DFT results

[transition-state theory on PBE0-D3(BJ) on r²SCAN+rVV10 geometries] Nb₂O₅ glass, one Ne atom (remark: not checked against measurements; a learned potential made the glass; uncertain by an order of magnitude or more; a real film may be far more permeable; in some cells the top is approximate, as no saddle converged): log10 of the permeability coefficient in mol/(m·s·Pa) at infinite dilution and 25 °C, median over 5 simulation cells = -31.9, log10 of the permeability coefficient in mol/(m·s·Pa) at infinite dilution and 200 °C, median over 5 simulation cells = -25.1, log10 of the permeability coefficient in mol/(m·s·Pa) at infinite dilution and 400 °C, median over 5 simulation cells = -21.7
[RPBE//rev-vdW-DF2] reaction Al(dmap)(CH3)2* → Al(CH3)2* + dmap* on Al-terminated θ-CuAl2(001), dmap: 1-dimethylamino-2-propoxide: transition-state energy relative to the adsorbed reactant = 1.05 eV, E_TS − E(gas-phase reactant) = 0.86 eV